Simulation summary

[r2SCAN] intermetallic FeGa4Al [I4/mcm, #140]: maximum local magnetic moment = 1.74 μB, magnetization = 0.21 T, magnitude of the spin polarization at the Fermi level = 34 %, energy advantage of parallel spin alignment over the best alternative arrangement = 48 meV per magnetic atom